TM predicts that Au substituting for Pd in SrPdGe3 (I4mm) (1 in 5) (remark: doubtful: it includes the strain energy of another functional's geometry) has a substitutional energy of 0.80 eV.
HSE12s+SOC predicts that a freestanding sheet of TaWReS6 (Cm) (3 layers) (remark: doubtful) has an EA of 4.48 eV.
HSE gives a film, in (11-20) orientation, of Ga4N3P (about 8 Å thick (on the ordered crystal's own axes), with Sb for the outermost P) an ionization potential of 5.06 eV.
GGA-PBEsol predicts that a Sb-for-Se substitution (site 3 of 4) in Cd5ZnS2Se4 (Cm) (1 in 12) has a theoretical width of the largest electronic gap close to E_F of 0.232 eV and a theoretical energy of the lowest unoccupied state relative to the highest occupied state of 0.000 eV.